Computed values

r2SCAN, with a core hole run on Bi₄AlGaCs₄ (#11), element: Bi finished: average Bi 4f7/2 core-electron binding energy (CEBE) in the core-hole approach = 156.06 eV, ΔE_B of Bi 4f7/2 (max − min over sites) = 0.29 eV
r2SCAN, with a core hole run on Bi3O4F2 (P42/mnm), element: Bi finished: average Bi 4f7/2 core-electron binding energy (CEBE) in the core-hole approach = 157.11 eV, ΔE_B of Bi 4f7/2 (max − min over sites) = 0.41 eV